Calculated properties

rhombohedral perovskite LaAlO3, chromium at the aluminum position, net spin 2 μB at charge +1 and 3 μB at charge 0 by HSE (remark: such energies were too low in their lab check) => E_em^vert (e⁻ capture, initial q = +1) 3.04 eV, vertical photoionisation energy for electron release from charge state 0 4.98 eV, vertical photoluminescence energy for hole capture at charge 0 0.48 eV, optical ionization energy (vertical) for hole detrapping from charge +1 2.43 eV
α-Ge, indium-vacancy complex (In_Ge–V_Ge), net spin 1 μB at charge 0 and 0 μB at charge -1 by HISS (remark: it has rearranged away from the named sites; the spin is unsure; such values missed their lab check) => E_em^vert (e⁻ capture, initial q = 0) 0.77 eV, vertical photoionisation energy for electron release from charge state -1 0.83 eV, vertical photoluminescence energy for hole capture at charge -1 0.23 eV, optical ionization energy (vertical) for hole detrapping from charge 0 0.29 eV
4H-SiC (P63mc), Cl on C's site next to interstitial H, on the quasi-cubic site of C, net spin 0 μB at charge +2 and 1 μB at charge +1 by HISS (remark: such values missed their lab check) => E_em^vert (e⁻ capture, initial q = +2) 0.55 eV, vertical photoionisation energy for electron release from charge state +1 1.85 eV, vertical photoluminescence energy for hole capture at charge +1 1.83 eV, optical ionization energy (vertical) for hole detrapping from charge +2 3.13 eV
β-Si3N4 (P63/m), P on Si's site next to interstitial O, net spin 1 μB at charge 0 and 0 μB at charge -1 by DD-r2SCAN (remark: it has rearranged away from the named sites; such values missed their lab check) => E_em^vert (e⁻ capture, initial q = 0) 3.66 eV, vertical photoionisation energy for electron release from charge state -1 5.63 eV, vertical photoluminescence energy for hole capture at charge -1 1.32 eV, optical ionization energy (vertical) for hole detrapping from charge 0 3.29 eV
m-ZrO2, carbon interstitial, net spin 1 μB at charge +3 and 0 μB at charge +2, in a metastable form at charge +3 by DD-r2SCAN (remark: one charge is never the lowest (negative U); such values missed their lab check) => E_em^vert (e⁻ capture, initial q = +3) 2.96 eV, vertical photoionisation energy for electron release from charge state +2 5.94 eV
hexagonal La2O3 (P-3m1), C on O's site, net spin 0 μB at charge +6 and 1 μB at charge +5, in a metastable form at charge +6 by HSE (remark: one charge is never the lowest (negative U); an unsure charge correction; such energies were too low in their lab check) => E_em^vert (e⁻ capture, initial q = +6) 0.79 eV, vertical photoionisation energy for electron release from charge state +5 4.54 eV
cubic diamond (C), magnesium-vacancy complex (Mg_C–V_C), net spin 2 μB at charge -2 and 1 μB at charge -3 by r²SCAN (remark: an unsure charge correction; such energies were too low in their lab check) => E_em^vert (e⁻ capture, initial q = -2) 0.55 eV, vertical photoionisation energy for electron release from charge state -3 0.59 eV, vertical photoluminescence energy for hole capture at charge -3 3.76 eV, optical ionization energy (vertical) for hole detrapping from charge -2 3.81 eV
low quartz (SiO2), carbon-potassium pair (C_O–K_i), net spin 1 μB at charge +2 and 2 μB at charge +1, in a metastable form at charge +1 by HSE (remark: it has rearranged away from the named sites; a lower electronic state was found; such energies were too low in their lab check) => E_em^vert (e⁻ capture, initial q = +2) 1.50 eV, optical ionization energy (vertical) for hole detrapping from charge +2 6.32 eV
α-Al2O3 (R-3c, No. 167), lithium at the aluminum position, net spin 1 μB at charge +1 and 0 μB at charge 0 by HISS (remark: such values missed their lab check) => E_em^vert (e⁻ capture, initial q = +1) 6.42 eV, optical ionization energy (vertical) for hole detrapping from charge +1 3.03 eV
Ga1 In1 O4 Zn1 (P2/m, No. 10), vacancy-hydrogen pair (V_In–H_i), with its cations ordered, on the In site with 6 O neighbours at a mean 2.19 Å, net spin 1 μB at charge -1 and 0 μB at charge -2 by HSE (remark: such energies were too low in their lab check) => E_em^vert (e⁻ capture, initial q = -1) 0.54 eV, optical ionization energy (vertical) for hole detrapping from charge -1 2.48 eV
cubic Y2O3 (Ia-3, No. 206), vacancy on the yttrium sublattice, on the Y site with 6 O neighbours at a mean 2.28 Å, net spin 1 μB at charge -2 and 0 μB at charge -3 by DD-r2SCAN (remark: one charge is never the lowest (negative U); such values missed their lab check) => E_em^vert (e⁻ capture, initial q = -2) 3.00 eV, vertical photoionisation energy for electron release from charge state -3 5.75 eV
monoclinic HfO2 (P21/c, No. 14), barium-tantalum pair (Ba_Hf–Ta_Hf), net spin 1 μB at charge 0 and 0 μB at charge -1, in a metastable form at charge -1 by HSE (remark: one charge is never the lowest (negative U); the host also self-traps holes; such energies were too low in their lab check) => vertical photoluminescence energy for hole capture at charge -1 0.20 eV, optical ionization energy (vertical) for hole detrapping from charge 0 3.03 eV
zinc-blende Si0.5Ge0.5 (F-43m, No. 216), phosphorus-vacancy pair (P_Ge–V_Si), an ordered alloy, net spin 1 μB at charge 0 and 2 μB at charge -1 by r²SCAN (remark: the spin is unsure; such energies were too low in their lab check) => E_em^vert (e⁻ capture, initial q = 0) 0.38 eV, vertical photoionisation energy for electron release from charge state -1 0.56 eV, vertical photoluminescence energy for hole capture at charge -1 0.22 eV, optical ionization energy (vertical) for hole detrapping from charge 0 0.39 eV
wurtzite ZnO (P63mc, No. 186), ruthenium at the zinc position, net spin 1 μB at charge +3 and 0 μB at charge +2 by HISS (remark: such values missed their lab check) => E_em^vert (e⁻ capture, initial q = +3) 2.02 eV, optical ionization energy (vertical) for hole detrapping from charge +3 1.44 eV
diamond cubic Si (Fd-3m, No. 227), tellurium-tellurium pair (Te_Si–Te_Si), net spin 1 μB at charge +1 and 0 μB at charge 0 by r²SCAN (remark: depends on the cell's size; such energies were too low in their lab check) => E_em^vert (e⁻ capture, initial q = +1) 0.05 eV, vertical photoionisation energy for electron release from charge state 0 0.08 eV, vertical photoluminescence energy for hole capture at charge 0 0.70 eV, optical ionization energy (vertical) for hole detrapping from charge +1 0.72 eV
rutile SnO2, gallium at the tin position, net spin 1 μB at charge 0 and 0 μB at charge -1 by r²SCAN (remark: such energies were too low in their lab check) => E_em^vert (e⁻ capture, initial q = 0) 1.31 eV, optical ionization energy (vertical) for hole detrapping from charge 0 0.47 eV
bixbyite In2O3 (Ia-3), Mo on In's site next to a vacancy of In, on the In site with 6 O neighbours at a mean 2.19 Å and the In site with 6 O neighbours at a mean 2.19 Å, net spin 1 μB at charge +3 and 0 μB at charge +2 by DD-r2SCAN (remark: one charge is never the lowest (negative U); the host also self-traps holes; such values missed their lab check) => vertical photoluminescence energy for hole capture at charge +2 0.37 eV, optical ionization energy (vertical) for hole detrapping from charge +3 3.39 eV
tetragonal SrTiO3, rhenium at the titanium position, net spin 1 μB at charge +2 and 2 μB at charge +1 by HSE (remark: depends on the cell's size; may include a distortion of the host itself; such energies were too low in their lab check) => E_em^vert (e⁻ capture, initial q = +2) 0.11 eV, vertical photoionisation energy for electron release from charge state +1 1.96 eV, vertical photoluminescence energy for hole capture at charge +1 1.39 eV, optical ionization energy (vertical) for hole detrapping from charge +2 3.24 eV
wurtzite GaN, iron-fluorine pair (Fe_Ga–F_i), net spin 4 μB at charge 0 and 5 μB at charge -1 by HSE (remark: the same atoms are lower as another defect; such energies were too low in their lab check) => E_em^vert (e⁻ capture, initial q = 0) 1.59 eV, vertical photoionisation energy for electron release from charge state -1 2.87 eV, vertical photoluminescence energy for hole capture at charge -1 0.35 eV, optical ionization energy (vertical) for hole detrapping from charge 0 1.62 eV
beta-Ga2O3 (C2/m), N on O's site next to interstitial H, on the O site with 3 Ga neighbours at a mean 1.91 Å, net spin 1 μB at charge +3 and 0 μB at charge +2, in a metastable form at charge +2 by HISS (remark: the pair isn't bound at some charges; such values missed their lab check) => E_em^vert (e⁻ capture, initial q = +3) 1.21 eV, vertical photoionisation energy for electron release from charge state +2 4.81 eV
sinoite (Si2N2O), manganese at the silicon position, net spin 2 μB at charge +1 and 3 μB at charge 0 by DD-r2SCAN (remark: such values missed their lab check) => E_em^vert (e⁻ capture, initial q = +1) 5.66 eV, vertical photoionisation energy for electron release from charge state 0 7.68 eV, vertical photoluminescence energy for hole capture at charge 0 0.37 eV, optical ionization energy (vertical) for hole detrapping from charge +1 2.39 eV
BN (F-43m), Fe on B's site, net spin 4 μB at charge +1 and 5 μB at charge 0, in a metastable form at charge +1 by r²SCAN (remark: a lower electronic state was found; such energies were too low in their lab check) => E_em^vert (e⁻ capture, initial q = +1) 4.13 eV, vertical photoionisation energy for electron release from charge state 0 4.94 eV, vertical photoluminescence energy for hole capture at charge 0 0.06 eV, optical ionization energy (vertical) for hole detrapping from charge +1 0.86 eV
ordered Hf0.5Zr0.5O2 (Pc, No. 7), oxygen divacancy (V_O–V_O), on the O site with 2 Hf + 1 Zr neighbours at a mean 2.11 Å and the O site with 2 Hf + 2 Zr neighbours at a mean 2.19 Å, net spin 1 μB at charge -1 and 0 μB at charge -2, in a metastable form at charge -1 by HISS (remark: one charge is never the lowest (negative U); the host also self-traps holes; such values missed their lab check) => vertical photoluminescence energy for hole capture at charge -2 4.83 eV, optical ionization energy (vertical) for hole detrapping from charge -1 6.41 eV
zinc-blende GaP (F-43m), Ni on Ga's site, net spin 3 μB at charge 0 and 2 μB at charge -1 by HISS (remark: such values missed their lab check) => E_em^vert (e⁻ capture, initial q = 0) 2.14 eV, vertical photoionisation energy for electron release from charge state -1 2.47 eV, vertical photoluminescence energy for hole capture at charge -1 0.07 eV, optical ionization energy (vertical) for hole detrapping from charge 0 0.40 eV